BaGeTeO6 (space group P-31c, no. 163) by r2SCAN meta-GGA → avg. Bader charge (Ba) 1.71 e, avg. Bader charge (Ge) 2.53 e, avg. Bader charge (Te) 3.41 e, avg. Bader charge (O) -1.27 e
K2TiSb2Se6 (space group C2/m, no. 12) by HSE06 hybrid DFT → calculated E_g 1.0 eV
Tl2F3 (space group C2/m, no. 12) by r2SCAN meta-GGA → hole effective mass perpendicular to the ab plane 1.9 mₑ, b-axis hole effective mass 3.1 mₑ, hole effective mass along [100] 14 mₑ
FeNi4Pt (space group Cmmm, no. 65) by r2SCAN meta-GGA → DOS at E_F with SOC 0.69 per eV per atom, cohesive energy with SOC 4.80 eV atom⁻¹
ZnInSb2 (space group I-42d, no. 122) by r²SCAN+rVV10 → stiffness coefficient c11 52.7 GPa, stiffness coefficient c12 45.5 GPa, stiffness coefficient c13 46.7 GPa, stiffness coefficient c33 52.8 GPa, stiffness coefficient c44 11.8 GPa, stiffness coefficient c66 7.2 GPa
Tb3ReB7 (space group Cmcm) by r2SCAN meta-GGA → CIE L* 70, a* coordinate in CIELAB color space -2, yellowness (b*) 4, metric chroma C*_ab 4
Rb3Pa2PuO9 (space group P-3m1, no. 164) by r2SCAN meta-GGA → N_v at 300 K 1.1e+21 cm^-3, separation of the two highest valence bands in the VBM spin channel 0.00 eV, energy offset to the valence-band maximum of the other spin channel 0.61 eV
Rb3CeY3Se8 (space group R-3m, no. 166) by r²SCAN+rVV10 → effective mass of holes in the a–b plane 0.78 mₑ, hole effective mass along c 12 mₑ
SrAuF6 (space group P-1, no. 2) by r2SCAN meta-GGA → mean atoms-in-molecules (AIM) basin volume for Sr 16.6 Å3, mean atoms-in-molecules (AIM) basin volume for Au 13.1 Å3, mean atoms-in-molecules (AIM) basin volume for F 12.7 Å3
MnRu2Zn (space group P4/mmm, no. 123) by r2SCAN meta-GGA → unscreened Drude ħω_p 4.76 eV, lowest bare plasma energy over all polarisations 2.63 eV, lowest-energy plasmon 17.78 eV, localised surface plasmon Q factor (−ε_1/ε_2) for 633 nm light 0.28, opaque-surface solar absorptance α_sol 35 %, daylight transmittance of a 10 nm film 17 %
Ti2Co3Zn2 (space group R-3m) by r2SCAN meta-GGA → (ρλ)_max (worst transport axis) 17.4 ×10⁻¹⁶ Ω m²
Li4TaO5 (space group I4/m, no. 87) by r2SCAN meta-GGA → plasma energy ħω_p 0.95 eV, rms band velocity at the Fermi level 1.45 ×10⁵ m/s, product of resistivity and mean free path 87.2 ×10⁻¹⁶ Ω m², ħω_p,min 0.61 eV, maximum Drude plasma frequency 1.08 eV, ρλ product along the best axis 71.2 ×10⁻¹⁶ Ω m²
ScPd7Te2 (space group I4/mmm, no. 139) by r2SCAN meta-GGA (remark: metallic, and in good metals electrons carry most of the heat) → bulk modulus divided by modulus of rigidity 4.28, longitudinal acoustic velocity 4.22 km s⁻¹, transverse sound velocity 1.78 km s⁻¹, average sound velocity 2.01 km s⁻¹, T_Debye 228 K, minimum lattice contribution to the thermal conductivity 0.63 W m⁻¹ K⁻¹
Na2Ir(OH)6 (space group P-1, no. 2) by r²SCAN+rVV10 → bandgap pressure coefficient α_P -21.4 meV/GPa, calculated volume deformation potential of the band gap a_V 0.79 eV, calculated volume deformation potential of the minimum direct band gap 0.55 eV, d ln M/d ln V 0.07, bulk modulus 36.8 GPa
LaNiRhSnAs (space group P4/nmm, no. 129) by r2SCAN meta-GGA → V/N 19 Å³/atom
Ir2Cu2Zn5 (space group P-1, no. 2) by r2SCAN meta-GGA → R(450 nm) 53 %, R(550 nm) 58 %, R(633 nm) 57 %, R(650 nm) 57 %